First-principles data

| Formula | Space group | Case | Theory | Remark | Result | experiment |
|---|---|---|---|---|---|---|
| MoO3-II | P21/m | sheet, 1 layer | rev-vdW-DF2 | - | calculated band gap 1.66 eV | bulk MoO3 (α, orthorhombic): band gap 3.0 eV (bulk, approximate value) |
| PbCdTe2 | R-3m | (11-20) surface, 8.8 Å film | DFT (PBEsol) | - | electron affinity 4.27 eV | - |
| TaMo3S8 | P-6m2 | - | revTPSS | - | density of states within about 0.4 eV of the Fermi level 0.170 states/eV per atom | - |
| Al3RhCo2 | P-3m1 | - | DFT (PBE) | - | calculated band gap 0.00 eV | - |
| Pb2SSe | P3m1 | (11-20) surface, 10.4 Å film | TPSS | - | ionization energy 4.41 eV | - |
| HfTiO4 | C2/m | (001) surface, 7.2 Å film | r2SCAN meta-GGA | - | electron affinity 3.14 eV | - |
| Ni3Mg4 | C2/m | (0 0 1) surface, t_film = 10.7 Å | DFT (PBEsol) | - | work function 3.36 eV | - |
| Li2GeWO6 | R-3 | (11-20) surface, t_film = 10.1 Å | revPBE | doubtful: it includes the strain energy of another functional's geometry | surface energy 0.70 J/m2 | - |